Crystal, Case, Method, Remark, Segregation energy from the sixth atomic layer to the fourth atomic layer (negative if favourable) [eV]
clean AlN(0001) slab with Al adatoms in 2×2 periodicity, "neutral P atom on N's site, lateral cell size 1.00 nm²", RPBE//r²SCAN+rVV10, r2SCAN+rVV10 missed its lab check; includes a rearrangement of the surface, -0.60